First-principles data

Crystal  Case  Method  Remark  Result
subsurface B interstitial in Nb(110)  1.6 B atoms/nm², most stable site up to 2.15 Å deep  RPBE on rescaled rev-vdW-DF2 geometries  the same calculation in rev-vdW-DF2 missed its lab check on pure metals  energy of absorption per B atom from BH$_3$ gas with release of 3/2 H$_2$ gas (negative if exothermic) -0.98 eV; energy relative to adsorbed B -0.25 eV
subsurface interstitial O under the Si/Ti-terminated C54-TiSi$_2$(131) surface  axes a < b < c, 1.4 O atoms/nm², most stable site 2.15 to 4.3 Å deep  rev-vdW-DF2  this method missed its lab check on pure metals  oxygen absorption energy from H$_2$O gas with release of H$_2$ gas (positive = endothermic) 0.75 eV; energy relative to adsorbed O 2.69 eV